First-principles data

According to PBEsol, monoclinic Ti3NiSi4 (Pm) has a density of states within about 0.4 eV of the Fermi level of 0.517 states/eV per atom.

According to LDA, a 2D slab of WReMoS6 has a density of states within about 0.4 eV of the Fermi level of 0.477 states/eV per atom.

At the PBE level, a boron atom occupying a carbon lattice site (site 1 of 4) in monoclinic ordered Ge0.5Si2Sn0.5C2 (Cm) (sublattice concentration 1/12) shows a density of states within about 0.4 eV of the Fermi level of 0.099 states/eV per atom.

According to vdW-DF-cx, L12 TiPd3 (Pm-3m) has a density of states within about 0.4 eV of the Fermi level of 0.376 states/eV per atom.